DFT results

We ran r2SCAN+rVV10 on a surface O atom (bonded to 2 Hf, and to Hf of the adsorbate; 0.7 Å below the adsorbate-free surface's top heavy atom) beside the adsorbed product of the step (O)2Hf(NEtMe)2* + H2O → (O)2Hf(NEtMe)(OH)* + HNEtMe (earlier: Hf(NEtMe)4 binds at O-H and loses NEtMe as HNEtMe, then the grafted group loses NEtMe as HNEtMe to another O-H) on hydroxylated m-HfO2(-111) slab with 2.3 singly coordinated and 2.3 bridge-bonded OH groups per nm² of surface (θ = 0.76 nm⁻²) (remark: the product may have lower forms) and found that its d_min(O–Hf) is 2.10 angstrom, its O-Hf bond length (max) is 2.12 angstrom and its r(O_surf–Hf_ads) is 2.07 angstrom.